We ran r²SCAN+rVV10 on S7 Te2 (space group C2) (remark: the crystal is unstable) and found that its energy released on O2 uptake is 3.72 eV per molecule.